Computed values

| Formula | Method | Result |
|---|---|---|
| Al(C2H5)Cl adsorbed on Al-terminated γ-TiAl(110) | rev-vdW-DF2 | Al-Cl bond length within the adsorbate 2.44 Å |
| AlH(CH3)Cl* on Al/Ni-terminated NiAl(110) | rev-vdW-DF2 | Al-Cl bond length within the adsorbate 2.28 Å; Al-H bond length within the adsorbate 1.88 Å |
| Al(C2H5)Cl* on Al/Rh-terminated RhAl(110) | rev-vdW-DF2 | Al-Cl bond length within the adsorbate 2.31 Å |
| Al(C2H5)3Cl* on Al/Sc-terminated Al3Sc(111) | rev-vdW-DF2 | Al-Cl bond length within the adsorbate 2.64 Å |